HSE06 ΔSCF on r2SCAN+rVV10 geometries predicts that a surface Hf atom (bonded to 4 F and O, and to 2 N of the adsorbate; 0.1 Å below the adsorbate-free surface's top heavy atom) beside intact adsorbed SiMe2(NMe2)2 on monoclinic HfO2(-111) fluorinated to 18.3 F atoms/nm² (coverage 0.76 per nm²) (remark: its lab check passed, but had no case like this; the surface is metastable, as it has a lower form; a bond of the surface opens; less sure for a transition metal in a compound) has a Hf 4f7/2 CLS relative to the substrate component of 1.15 eV.